According to PBEsol, monoclinic Sr2AgLi2NaS4 (Cm) has an electron effective mass of 0.26 m_e. At the r2SCAN level, rhombohedral Zn2HgCd2S5 (R3m) shows an electron effective mass of 0.14 m_e. At the vdW-DF2 level, monoclinic Zr3CaSr2N6 (C2/m) (remark: doubtful) shows an electron effective mass of 0.30 m_e. At the HSE06 level, tetragonal RbLi2PS4 (I-42m) shows an electron effective mass of 0.61 m_e. According to r2SCAN, orthorhombic CdBeSe2 (Pmc2_1) has an electron effective mass of 0.17 m_e. At the vdW-DF-cx level, orthorhombic AlYO3 (Pmc2_1) shows an electron effective mass of 0.88 m_e. According to PBEsol, orthorhombic ZnCd3Te4 (Pmm2) has an electron effective mass of 0.06 m_e. According to PBEsol, rhombohedral SnNa2GeBr6 (R3) (remark: doubtful) has an electron effective mass of 0.58 m_e. At the mTASK level, trigonal PbCa2Te3 (P-3m1) shows an electron effective mass of 0.37 m_e. At the rVV10 level, trigonal AlHgSCl (P3m1) (remark: doubtful) shows an electron effective mass of 0.33 m_e. According to PBEsol, LaLu3Se4F4 (Imm2) has an electron effective mass of 0.33 m_e. At the LDA level, Be6TeO5 (P31m) shows an electron effective mass of 0.69 m_e. At the PBEsol level, monoclinic Cd4ZnBeTe6 (Cm) shows an electron effective mass of 0.09 m_e. At the PBEsol level, hexagonal LiIBr2 (P6_3/mmc) shows an electron effective mass of 0.33 m_e. At the HSE06 level, trigonal Al2Ga4As3P3 (P3m1) shows an electron effective mass of 0.20 m_e. At the PBEsol+U level, NaInO2 (R-3m) shows an electron effective mass of 0.26 m_e.